Formula & Symmetry & Theory & Electrons per atom (filled shells, Ag 4d) & Band centre from the Fermi level (filled shells, Ag 4d) [eV] & Electrons per atom (filled shells, Au 5d) & Band centre from the Fermi level (filled shells, Au 5d) [eV] & Electrons per atom (filled shells, Zn 3d) & Band centre from the Fermi level (filled shells, Zn 3d) [eV] \\
\hline
Zn₃Au₄AgSr₂ & P4̄m2, tetragonal & r2SCAN & 9.9 & -4.76 & 9.8 & -4.75 & 10 & -7.51 \\